We ran DFT-r2SCAN on TiRhCu (C2/c) (+4.5% biaxial strain in the (010) plane) and found that its longest Rh bond length in the first coordination shell is 3.079 Å and its strain component in the direction normal to (010) is -3.105 %.

When NbRh (P2/m) (at 6 GPa) is calculated with DFT-r2SCAN, the longest Rh bond length in the first coordination shell is 2.884 Å and the (V − V_0)/V_0 is -2.459 %.

When MgY2Rh2 (Immm) (at 3 GPa) is calculated with DFT-r2SCAN, the longest Rh bond length in the first coordination shell is 3.183 Å and the (V − V_0)/V_0 is -2.886 %.

When Y2ScRh3Ni3In3 (Imm2) (-0.5% equibiaxial strain in (010)) is calculated with DFT-r2SCAN, the longest Rh bond length in the first coordination shell is 3.421 Å and the strain component in the direction normal to (010) is 0.504 %.

When Rh10SnPb (C2/m) (+1% uniaxial deformation along [100]) is calculated with DFT-r2SCAN, the longest Rh bond length in the first coordination shell is 2.822 Å and the average lateral strain is -0.355 %.

We ran DFT-r2SCAN on Ta3Rh5 (Cmmm) (+1.6% biaxial strain in the (001) plane) and found that its longest Rh bond length in the first coordination shell is 2.933 Å and its strain component in the direction normal to (001) is -2.084 %.

When RhTeS2 (C2/m) (+1.6% equibiaxial strain in (001)) is calculated with DFT-r2SCAN, the longest Rh bond length in the first coordination shell is 2.392 Å and the strain component in the direction normal to (001) is -0.739 %.